Compound	Space group	System	Functional	Remark	Result
HfSiO4	I41/amd	B on Si's site next to B on Si's site, charge -1, spin 1/2, about C1 symmetry, nucleus: Si with 4 O at 1.62 to 1.63 Å, 3.21 Å from the atom with the most spin	DFT-HSE06	this charge is never the stable one; the isotropic part lacks core polarization	isotropic hyperfine constant a(²⁹Si) 0.85 MHz; b(²⁹Si) (A∥ = a + 2b) -0.36 MHz
single In adatom on the bare wurtzite ZnO(10-10) surface	-	unreacted with the surface	HSE06+D3(BJ)//r²SCAN+rVV10	the same calculation in r2SCAN+rVV10 missed its lab check; the program warned about an electronic state	energy released on adsorbing a free atom from vacuum (positive if exothermic) 2.03 eV